Computed values

We ran r2SCAN+D3(BJ) on C6H8N3O5Re [P-1, #2] (at 4 GPa) and found that its longest distance from Re to its first shell of neighbours is 1.737 Å and its change in volume is -13.84 %.